compound, space group, system, functional, remark, result
alpha-Si3N4, P31c, "S substituting for N (site 4 of 4), 1 in 16", GGA-PBEsol, "doubtful: the moment doesn't fit the electron count, so bands are partly filled on this k-mesh", net spin moment of the cell 0.722 μB; largest spin moment on one atom 0.046 μB
yttrium(III) chloride (YCl3), "C2/m, no. 12", "sheet, 2-layer stack", optB86b-vdW, -, electron affinity 3.6 eV
rhombohedral barium titanium oxide, -, "neutral vacancy on the Ba sublattice, 35-atom supercell, referenced to the pure elements", GGA-PBE, doubtful: it includes the strain energy of another functional's geometry, defect formation energy 8.5 eV
TaMo3N4, "P-3m1, no. 164", -, PET-OMAD-S (machine-learned potential), -, volume 10 Å³/atom